Crystal & Space group & System & Method & Remark & Result \\
\hline
Hf–O cleavage reaction HfF$_3$–OSi(OH)$_3$ + HF + H$_3$O⁺ in water (hafnium silicate cluster model) & - & 3 further explicit waters, etchant at 1 mol/L, its parts already together, a second alternative to the lowest path found, a path on which the metal first binds the new group & ωB97M-V/C-PCM//B3LYP-D4 & this method missed its lab check; the metal has fewer neighbors than in many solids, so may react far more easily than its film; the metal may hold too few waters; ωB97M-V's barriers on metals are below measured ones; forms with a further bridge, which can be much lower, were left out & activation free energy at 25 °C (largest rise from the reactants or any earlier minimum) 32.2 kJ mol⁻¹ \\
Pb2ZrTiO6 & R3m & Re on Zr's site & r2SCAN with HSE06 band edges & a charge may not be stable; such peaks were too low in GaN & emission maximum assuming radiative electron capture by a center of charge +3 1.25 eV \\
amorphous indium gallium zinc oxide with an atomic ratio of In:Ga:Zn = 1:1:2 & - & O atom (bonded to 1 In, 1 Ga and 1 Zn; 2.78 Å from the defect) at an O vacancy with one H 3.4 Å away (charge -1; as H on metal; the missing O was bonded to 1 Ga and 3 Zn; the metals nearest to the vacant site are Zn at 1.5 Å, Ga at 1.6 Å, Zn at 2.8 Å, Zn at 3.3 Å and Zn at 3.4 Å) & HSE06 on r2SCAN geometries & such values missed their lab check; a learned potential made the glass; metals trap two of the electrons, and in HSE06 such forms are almost never as stable as charge +1 & ¹⁷O quadrupolar coupling constant C_Q 4.57 MHz \\
cubic InP (indium phosphide) & F$\bar{4}$3m & Si_P at the In-core Lomer edge dislocation, Burgers vector 1/2⟨110⟩, line along ⟨110⟩, glide plane (001), core structure: 5/7 ring, one defect per 16.7 Å of line & r2SCAN & not checked against measurements; includes the potential of a charged line, which depends on the cell; the crystal between the cell's cores is strongly sheared & +1/0 charge-state transition energy at the dislocation core, referenced to the bulk valence band edge 0.45 eV; 0/-1 charge-state transition energy at the dislocation core, referenced to the bulk valence band edge 0.51 eV \\
formation of the [WO$_2$(C$_2$H$_3$O$_2$)(OH)$_2$(H$_2$O)]⁻ anion by H⁺ release from aqueous [WO$_2$(C$_2$H$_3$O$_2$)(OH)(H$_2$O)$_2$] & - & ligand, in any protonation state: acetate & PBE0-D3(BJ)/SMD//B3LYP-D4 with 12 explicit outer waters & the same calculation in ωB97M-V/SMD missed its lab check; the method's mean absolute error on like measurements is 2.2 log units & pKa value at 25 °C 3.6 \\
an O vacancy with added F near the interface of SiO2 on Si(001) (model 3) & - & 0.3 Å into the Si from interface 1 & HSE06 & one site in one model; this method missed its lab check & Fermi-contact term A$_{iso}$ for Si-29, atom of highest spin density, q = 0 -358.1 MHz \\
near-surface diffusion of C deeper into Al/Ru-terminated RuAl(110) & - & 1.3 C atoms/nm², from its most stable site up to 2.15 Å deep to that 2.15 to 4.3 Å deep & r2SCAN+rVV10 on rescaled rev-vdW-DF2 geometries & not checked against measurements; the slab may have a lower magnetic state & overall activation energy (no ZPE) 1.66 eV \\
hydroxylated (001) surface of monoclinic HfO$_2$ with 7.6 bridging OH groups per nm² & - & band of the antisymmetric Hf-O stretch of O bonded to two Hf and Mo (mixed with the skeletal bend at Mo bonded to Cl and five O; skeletal bend at Hf bonded to seven O; one mode per cell) at the reacting site after the step O-H* + MoO2Cl2 → O-MoO2Cl* + HCl, 1.1 nm² cell & r2SCAN+rVV10 & the product may have lower forms; less sure, as it couples to atoms that were held & contribution of the assigned motion to the band 22 % \\
interstitial Ir in organosilicate glass (SiCOH) where methyl groups number one-third of the Si atoms & - & charge 0, mean over cells' lowest sites & PBEsol on r2SCAN geometries & not checked against measurements; the glass is a bond-switching model & E$_{sol}$ vs. bulk Ir 4.26 eV; solution energy relative to a free Ir atom -4.11 eV \\
a-Ga$_2$O$_3$ & - & O atom (bonded to 3 Ga; to 4 Ga without the defect; 3.41 Å from the defect) at interstitial H (charge -1; as a hydroxyl; nearest metals Ga at 2.5 Å, Ga at 2.5 Å, Ga at 2.7 Å, Ga at 2.9 Å and Ga at 3.1 Å) & r2SCAN & not checked against measurements; a learned potential made the glass; metals trap two of the electrons; without the cell's charged background, about 0.2 eV higher per unit of positive charge; with the core hole its sign may differ & O 1s binding energy shift without final-state effects, relative to the O average in the defect-free film 0.46 eV; initial-state O 1s core-level shift (CLS) from the same atom's binding energy in the pristine structure 0.35 eV \\
N dangling bond (backed by two Si) near the interface of Si$_4$O$_5$N$_2$ on Si(001) & - & 3.7 Å into the amorphous Si4O5N2 from interface 2, total charge +1, reaction: N-H → bare N + H on a nearby anion & r2SCAN & one path at one site in one model; the products have a lower arrangement; a carrier stays in the bands, so the reacting atoms have another charge; not checked against measurements & E$_a$,rev 0.37 eV; energy difference between final and initial states, E$_f$ − E$_i$ 2.59 eV \\
hydroxylated m-ZrO$_2$(001) at a bridging OH coverage of 7.5 nm⁻² & - & C atom (in C9H24N3Zr; bonded to 2 H, N and C; one of 3 alike) of the adsorbed product of the step O-H* + Zr(NEtMe)4 → O-Zr(NEtMe)3* + HNEtMe, coverage 0.93 per nm² & PBEsol ΔSCF on r2SCAN+rVV10 geometries & not checked against measurements; the product may have lower forms & C 1s core-level shift (CLS) vs. gas-phase TEMAZ C bonded to 2 H, N and C -0.38 eV \\
gas-phase ion-pair formation e⁻ + Si(SiMe3)Cl3 → Si(SiMe3)Cl2⁺ + Cl⁻ + e⁻ & - & - & CCSD(T)//ωB97X-D3(BJ) & not checked against measurements & thermodynamic threshold energy at 0 K 7.86 eV \\
ferroelectric LiTaO3 & R3c & Ga on Ta's site & G0W0@r2SCAN + r2SCAN relaxation energies & the host's gap is unsure; the carriers probably lie mostly on the host's atoms; not converged with the cell's size; not checked against measurements & triple donor level (3+/2+) above E$_v$ 0.68 eV \\
amorphous indium gallium zinc oxide with an atomic ratio of In:Ga:Zn = 1:3:6 & - & O atom (neighbours Zn at 1.92 Å (which has 4 O), Ga at 1.94 Å (5 O), Zn at 1.96 Å (4 O), Zn at 2.09 Å (4 O)), defect-free, quenched sample 7 & r2SCAN ΔSCF & not checked against measurements; a learned potential made the glass & ΔE$_B$(O 1s) with respect to the pristine-film O average -0.54 eV \\
pre-reaction adduct of Sn(N(CH$_3$)$_2$)4 and CH$_3$OH on the gas-phase protolysis path yielding Sn(N(CH$_3$)$_2$)3(CH$_3$O) + HN(CH$_3$)$_2$ & - & singlet & ωB97X-D3(BJ) & - & d(Sn–N) for the bond broken by the reaction 2.04 Å; Mayer bond order for the tin–nitrogen bond that undergoes cleavage in the reaction 0.76; d(H–O) for the bond broken by the reaction 0.98 Å; Mayer bond order for the hydrogen–oxygen bond that undergoes cleavage in the reaction 0.92; Sn-O bond distance (bond that forms during the reaction) 3.97 Å; Mayer bond order (MBO) of the Sn–O bond created during the reaction 0.00 \\